one iridium atom adsorbed on a 1T-phase SnS2 monolayer was studied in rev-vdW-DF2 (remark: the same calculation in r2SCAN+rVV10 missed its lab check on barriers), where its ΔE_hop, easy direction equals 2.168 eV.

Within RPBE, a single Re adatom on the Ti(0001) surface (remark: the same calculation in r2SCAN+rVV10 missed its lab check on barriers) is found to have a ΔE_hop, easy direction of 0.245 eV.

a single Ni atom adsorbed on the Cu(100) surface at a biaxial tensile strain of 1.5% was studied in r2SCAN+rVV10 (remark: not checked against measurements), where its ΔE_hop, easy direction equals 0.715 eV and its activation energy for adatom exchange with a surface atom equals 0.653 eV.

Mn/Rh(111) (single adatom, 3% biaxial compression) was studied in DFT-PBEsol (remark: not checked against measurements), where its ΔE_hop, easy direction equals 0.111 eV.

Within DFT-PBEsol, a single Os adatom on 1L-WSe2 (remark: the same calculation in r2SCAN+rVV10 missed its lab check on barriers; the adatom is metastable, as it's lower once it enters or rearranges the surface; assumes that the spin changes freely along the path) is found to have a ΔE_hop, easy direction of 1.629 eV.

Within HSE06//r2SCAN+rVV10, one adsorbed Sb atom on the bare (110) surface of InAs (remark: the same calculation in r2SCAN+rVV10 missed its lab check on barriers) is found to have a ΔE_hop, easy direction of 0.334 eV and a second-lowest directional hopping barrier for surface diffusion of 1.015 eV.

a single W adatom on Al(111) with Ta in a quarter of its top layer was studied in RPBE (remark: not checked against measurements; the adatom is metastable, as it's lower once it enters or rearranges the surface; the added element's arrangement is assumed), where its ΔE_hop, easy direction equals 0.943 eV and its activation energy for adatom exchange with a surface atom equals 1.067 eV.

Within r2SCAN+rVV10, a lone Ir adatom on the H-terminated diamond(111) surface, one H per top-layer C atom (remark: this method missed its lab check on barriers; it has partly or wholly broken a bond of the surface) is found to have a ΔE_hop, easy direction of 1.306 eV.

the Co adatom on pseudomorphic 2 ML Mo/Ru(0001) was studied in DFT-PBEsol (remark: not checked against measurements; functionals disagree on its spin; the added element's arrangement is assumed), where its ΔE_hop, easy direction equals 0.260 eV and its second-lowest directional hopping barrier for surface diffusion equals 0.471 eV.

a lone Ag adatom on a coherently strained 2 ML Ag overlayer on Pt(111) was studied in DFT-PBEsol (remark: not checked against measurements; the added element's arrangement is assumed), where its ΔE_hop, easy direction equals 0.045 eV.

a single Ag adatom on the Nb(110) surface was studied in r2SCAN+rVV10 (remark: this method missed its lab check on barriers), where its ΔE_hop, easy direction equals 0.240 eV.

a single Ti adatom on Hf(0001) was studied in DFT-PBEsol (remark: the same calculation in r2SCAN+rVV10 missed its lab check on barriers), where its ΔE_hop, easy direction equals 0.046 eV.